We ran r²SCAN on Cu₅Ge₂S₇ (space group Cc) and found that its Cu 3d partial density of states at the Fermi level per eV per Cu atom is 0.55, its Ge 4s partial density of states at the Fermi level per eV per Ge atom is 0.005, its Ge 4p partial density of states at the Fermi level per eV per Ge atom is 0.046 and its S 3p partial density of states at the Fermi level per eV per S atom is 0.39.

We ran r²SCAN on Al₃Pt (space group Cmcm) and found that its Pt 5d partial density of states at the Fermi level per eV per Pt atom is 0.14 and its Al 3p partial density of states at the Fermi level per eV per Al atom is 0.21.